Compound & System & Functional & Remark & Δd_7,8/d$_{bulk}$ (cation layers counted from the positive-polarization face) [%] \\
\hline
a free-standing (101) film of 8 cation layers cut from polar orthorhombic (Pca21) Hf0.5Zr0.5O2 & polar axis c, Hf and Zr in alternate planes, with 1 HCl taken up on each face per 37 Å² cell & r2SCAN+rVV10 & not checked against measurements; it may have no barrier to the lower form; only metastable & -6.7 \\
Pca2_1 HfO$_2$ (101) slab in vacuum (8 cation layers) & polar axis c, with 4 H2O taken up on each face per 36 Å² cell & r2SCAN+rVV10 & not checked against measurements; it may have no barrier to the lower form; only metastable & 2.0 \\